DFT results

DFT-r2SCAN run on Ir2RuSi2 [P-3m1] finished: density = 12.86 g/cm³, energy above competing phases = 39 meV/atom, cohesive energy = 6.55 eV/atom, states at Fermi level = 0.51 per eV per atom
r²SCAN+rVV10 run on Sc3As2Se [P-3m1], (01-12) surface finished: work function = 3.5 eV
DFT-r2SCAN run on BNb2(312) slab [I4/mcm] finished: surface energy = 2.9 J/m²
r²SCAN+rVV10 run on RuO4 [C2/c] finished: volume = 14 Å³ per atom